Computed values

a-InGaZnO4 model prepared by cooling at 270 K/ps, O atom (bonded to 2 In and 2 Zn; 3.55 Å from the defect) at interstitial H (charge -1; as a hydroxyl; nearest metals Zn at 2.6 Å, In at 2.6 Å, In at 2.7 Å, Ga at 3.0 Å and In at 3.4 Å)
functional: LAK on r2SCAN geometries
remark: such values missed their lab check; a learned potential made the glass; metals trap two of the electrons, and in HSE06 such forms are almost never as stable as charge +1
¹⁷O NMR quadrupolar coupling parameter C_Q: 2.77 MHz